{"formula": "Ti2MoAu", "sg": "P4/mmm", "xc": "DFT (PBEsol)", "θ_D from elastic constants [K]": 290.3}
{"formula": "SrAg₃Ga₂", "sg": "No. 12", "xc": "DFT (PBEsol)", "θ_D from elastic constants [K]": 196.7}
{"formula": "Ti₇Rh", "sg": "No. 71", "xc": "DFT (PBEsol)", "θ_D from elastic constants [K]": 374.9}
{"formula": "TiTaNi₂Al₄", "sg": "No. 25", "xc": "DFT (PBEsol)", "θ_D from elastic constants [K]": 378.7}